First-principles data

## zinc blende GaSb (F-43m), H–vacancy defect pair (H(i)–v(Ga)), charge -2
r²SCAN results
remark: such values missed their lab check, which had only other elements; one k-point can split like atoms by about 0.3 eV
initial-state Sb 3d core-level shift ΔE_B with respect to the perfect crystal for the atom at 2.3 Å from the defect centre: -0.17 eV
initial-state chemical shift of the Sb 3d binding energy with respect to the defect-free host, averaged over 3 atoms located 2.6 Å from the center of the defect: -0.90 eV
initial-state chemical shift of the Ga 2p binding energy with respect to the defect-free host, averaged over 3 atoms located 3.9 Å from the center of the defect: -0.28 eV
initial-state chemical shift of the Ga 2p binding energy with respect to the defect-free host, averaged over 6 atoms located 4.3 Å from the center of the defect: -0.48 eV
initial-state chemical shift of the Ga 2p binding energy with respect to the defect-free host, averaged over 3 atoms located 4.7 Å from the center of the defect: -0.49 eV